DFT results

LaNi3ZnAl in P2/m | HSE06 | N(E) within ~0.2 eV of EF 0.487 states/eV per atom